Calculated properties

1. trigonal Ga3AlP3Sb (P3m1), Ge at the Ga position (Ge(Ga)) (site 2 of 6), substituted fraction x = 1/18: AM05 (remark: doubtful: it includes the strain energy of another functional's geometry) energy of substitution 1.04 eV
2. (100) orthorhombic CdAs2 surface (Pna2_1), 10.3 Å thick layer: mBEEF CBM depth below vacuum 3.53 eV
3. delafossite CuInO2, Nb at the In position (Nb(In)), substituted fraction x = 1/7: MACE-MPA-0 (machine-learned potential) energy of substitution -1.52 eV
4. tetragonal RhCo2Ni (P4mm): rMS-RPBEl (remark: doubtful: it includes the strain energy of another functional's geometry) formation energy 0.04 eV/atom
5. Nb2Mo4IrRh (Pm): HISS calculated band gap E_g 0.00 eV
6. rhombohedral BaSrBiSbO6 (R3): DFT-HSE06 calculated max. energy gap near E_F 3.144 eV, calculated energy separation between the highest filled and lowest empty states 3.144 eV
7. (010) monoclinic La3In2Ga2 surface (C2/m), 4.1 Å thick layer: DFT-HSE06 workfunction 2.48 eV
8. cubic InCoSb (F-43m): DFT-HSE06 DOS within ~0.4 eV of E_F 0.470 states/eV per atom